DFT results

Task: estimate the DD-RSH-CAM result for C8H20Cl4Se2Sn in #14 (at 2 GPa).
Answer: computed smallest direct gap 5.295 eV

Task: estimate the MS-B86bl result for Hf2IrSi2 in #127 (+3% shear deformation between [100] and [001]).
Answer: density of states within about 0.2 eV of the Fermi level 0.402 states/eV per atom

Task: estimate the PET-OMat-S (machine-learned potential) result for GdCoAl5 in P4/mmm (remark: without LO-TO splitting).
Answer: top optical phonon 375 cm-1

Task: estimate the PET-MAD-S 1.6 (machine-learned potential) result for SrTiH4 in #166 (at 2 GPa) (remark: without LO-TO splitting).
Answer: top optical phonon 1413 cm-1

Q: What does r²SCAN give for AgSn2InTe4 in #10?
A: The energy of formation is -0.25 eV/atom.

Task: estimate the PET-MAD-S 1.6+D3(BJ) (machine-learned potential) result for KCdInCl6 in #149 (in the unit cell of RbCdInCl6).
Answer: elastic constant C44 6.36 GPa, Poisson's ratio (Hill average) 0.286, longitudinal speed of sound in a polycrystal 2.802 km/s, transverse speed of sound in a polycrystal 1.535 km/s and elastic Debye temperature 162.8 K

Task: estimate the PBEsol result for ordered Mg0.4Zn0.6S in #44 (uniaxial [010] strain of -1%).
Answer: volume 20.4 Å³/atom

Task: estimate the PET-MAD-S 1.6 (machine-learned potential) result for LiY2Cu2 in #127 (at 4 GPa).
Answer: volume 20.0 Å³/atom

Task: estimate the HSE06 result for Mn3Ge in #221 (↑↑↓ spin order) (remark: doubtful: it includes the strain energy of another functional's geometry).
Answer: energy relative to the parallel start -250.4 meV per Mn atom

Q: What does HSE06 give for SrSn3Ti4O12 in Amm2?
A: The computed band gap is 2.37 eV.

Task: estimate the HSE06+D3 result for C4H8N2O2Se in #2 (uniaxial [010] strain of +1.5%).
Answer: lattice constant a 5.896 Å, lattice constant b 7.229 Å, lattice constant c 8.649 Å, density 1.913 g/cm³, mean distance to the nearest neighbour 1.168 Å and shortest distance from Se to its first shell of neighbours 1.890 Å

Q: What does PBEsol give for La2YCu3O6 in #12?
A: The energy of formation is -2.38 eV/atom.

Q: What does PBEsol give for Ag4Au5Mn in #10 (remark: not the ground state)?
A: The bulk modulus is 143 GPa.

Task: estimate the r²SCAN result for CaMgV4O10 in #38.
Answer: lattice constant a 11.14 Å, lattice constant b 3.694 Å, lattice constant c 10.44 Å, density 3.311 g/cm³ and mean distance to the nearest neighbour 1.812 Å

Task: estimate the r²SCAN result for NaCP in #8 (at 0.5 GPa) (remark: doubtful).
Answer: hole mass (harmonic mean over directions) 1.664 m_e

Q: What does PBEsol give for Co6SiSb in #123 (uniaxial [001] strain of -2.25%)?
A: The energy relative to the unstrained cell is 3.135 meV/atom.